Calculated properties

Formula  Symmetry  Functional  Remark  Mixing enthalpy with respect to R3̄ LiNbO₃ and R3̄ LiTaO₃ [meV/atom]
NbTaLi₂O₆  R3, #146  r²SCAN  doubtful: it includes the strain energy of another functional's geometry  0.212